Calculated properties

Formula	Space group	Functional	Result
Rh2ZrSn	Pmmn	DFT (r2SCAN)	ωp 3.72 eV; square root of the mean-square Fermi velocity 4.24 ×10⁵ m/s; bulk resistivity × electron mean free path 15.8 ×10⁻¹⁶ Ω m²; smallest principal plasma frequency 1.84 eV; maximum Drude plasma frequency 4.80 eV; product of bulk resistivity and mean free path (ρ0λ) along the optimal axis 9.47 ×10⁻¹⁶ Ω m²
BaPt4Ge12	Im-3	DFT (r2SCAN)	ωp 3.37 eV; square root of the mean-square Fermi velocity 4.02 ×10⁵ m/s; bulk resistivity × electron mean free path 19.6 ×10⁻¹⁶ Ω m²
SrMg2RhGa	P4/mmm	DFT (r2SCAN)	ωp 3.46 eV; square root of the mean-square Fermi velocity 4.91 ×10⁵ m/s; bulk resistivity × electron mean free path 22.8 ×10⁻¹⁶ Ω m²; smallest principal plasma frequency 3.21 eV; maximum Drude plasma frequency 3.91 eV; product of bulk resistivity and mean free path (ρ0λ) along the optimal axis 17.3 ×10⁻¹⁶ Ω m²
In15Bi	P-6m2	DFT (r2SCAN)	ωp 6.96 eV; square root of the mean-square Fermi velocity 10.3 ×10⁵ m/s; bulk resistivity × electron mean free path 11.3 ×10⁻¹⁶ Ω m²; smallest principal plasma frequency 6.80 eV; maximum Drude plasma frequency 7.29 eV; product of bulk resistivity and mean free path (ρ0λ) along the optimal axis 10.5 ×10⁻¹⁶ Ω m²